Calculated properties

| crystal | space group | system | functional | remark | conduction band minimum below the vacuum level [eV] |
|---|---|---|---|---|---|
| CaCl2 | - | (101) film, about 14 Å thick, with I for the outermost Cl | HISS | - | 2.16 |
| (001)-oriented SnPdS surface | P2_13, No. 198 | thickness t = 6.1 Å | DFT (PBEsol) | - | 4.52 |
| CsVSe2 | C2/c | (001) surface, 5.3 Å film | r2SCAN meta-GGA | - | 3.57 |
| BiSF | P3m1, No. 156 | nanosheet, 3-layer | mBEEF | doubtful | 7.14 |
| (100)-oriented AlGdO3 perovskite surface | - | thickness t = 10.6 Å | DFT (PBEsol) | - | 3.23 |
| (010)-oriented Al2Ga2NP3 surface | Cm, No. 8 | thickness t = 7.3 Å | HSE06 hybrid DFT | - | 3.70 |
| (010)-oriented SnAu2SrS4 surface | I222, No. 23 | thickness t = 15.2 Å | HSE06 hybrid DFT | - | 3.88 |
| ZrS2Br2 | - | neutral S-on-Br antisite defect (S_Br) in a sheet, supercell size: 30 atoms | HISS | doubtful | 5.67 |
| ScBi2AlO6 | P21/c | (010) surface, 8.4 Å film | DFT (PBEsol) | - | 3.32 |
| (11-20)-oriented HgCaI2 surface | R-3m, No. 166 | thickness t = 6.6 Å | HSEsol | - | 2.16 |
| (11-20)-oriented TlBaAs surface | P3m1, No. 156 | thickness t = 9.2 Å | DFT (PBEsol) | - | 2.82 |
| (11-20)-oriented LuLiSTe surface | P3m1, No. 156 | thickness t = 8.2 Å | DFT (PBEsol) | - | 3.13 |
| (11-20)-oriented CsHSe surface | R3m, No. 160 | thickness t = 14.0 Å | r2SCAN meta-GGA | - | 1.42 |
| LuSbI6 | C2 | sheet, 3 layers | optB88-vdW | - | 3.70 |
| (010)-oriented GaIn3N2As2 surface | Cm, No. 8 | thickness t = 9.6 Å | HSE06 hybrid DFT | - | 4.29 |
| (110)-oriented MgO2 surface | Pa-3, No. 205 | thickness t = 5.1 Å | mBEEF | - | 2.48 |
| (10-10)-oriented Pb3MgS2Se2 surface | R-3m, No. 166 | thickness t = 4.7 Å | AM05 | - | 3.03 |
| SnS | - | nanosheet | DFT (PBEsol) | - | 3.20 |
| (11-20)-oriented Zn3Hg2SeTe4 surface | R3m, No. 160 | thickness t = 4.4 Å | HSE06 hybrid DFT | - | 3.29 |
| SnZrS4 | Pmn2_1, No. 31 | nanosheet, 1-layer slab | DFT-LDA | - | 6.54 |
| AgNiO2 | C2/m | (100) surface, 10.4 Å film | r2SCAN meta-GGA | - | 5.19 |
| (100)-oriented InLi2SbSe4 surface | I-4m2, No. 119 | thickness t = 5.6 Å | HSE06 hybrid DFT | doubtful: this k-mesh is coarse for a metal | 4.08 |
| TiZrHf2Se8 | C2/m, No. 12 | nanosheet, 2-layer | HSE12s | - | 5.18 |
| (110)-oriented Bi2Ni2ZrMg surface | I-42d, No. 122 | thickness t = 8.7 Å | r2SCAN+rVV10 | - | 3.92 |